Simulation summary

Q: What does r2SCAN give for an O atom (bonded to 1 In, 1 Ga and 2 Zn; 3.54 Å from the defect) at interstitial H (charge -1; as H on metal; nearest metals Ga at 1.6 Å, Zn at 1.8 Å, Zn at 2.9 Å, Zn at 3.2 Å and Zn at 3.3 Å) in InGaZnO4 in the amorphous phase (remark: not checked against measurements; a learned potential made the glass; the structure isn't a minimum in HSE06; usually not the lowest form at this charge; without the cell's charged background, about 0.2 eV higher per unit of positive charge; with the core hole its sign may differ)?
A: The initial-state O 1s core-level shift (CLS) from the mean O binding energy in the defect-free film is -0.09 eV and the O 1s binding energy shift in the initial-state approximation, relative to the same atom without the defect is -0.11 eV.

Q: What does r2SCAN give for interstitial H (charge +1) in amorphous indium-zinc oxide (1:5 In:Zn) (remark: not checked against measurements; a learned potential made the glass; without the cell's charged background, about 0.2 eV higher per unit of positive charge; with the core hole its sign may differ; most sites include a lasting rearrangement of the glass)?
A: The average over 8 defect sites of the mean initial-state O 1s core-level binding-energy shift of non-hydroxyl O atoms within 4 Å of the defect, relative to the same atoms without the defect is 0.04 eV, the defect-induced change in the average initial-state 1s binding energy of the same non-hydroxyl oxygen atoms within 4 Å of the defect (minimum across 8 sites) is -0.14 eV and the defect-induced change in the average initial-state 1s binding energy of the same non-hydroxyl oxygen atoms within 4 Å of the defect (maximum across 8 sites) is 0.15 eV.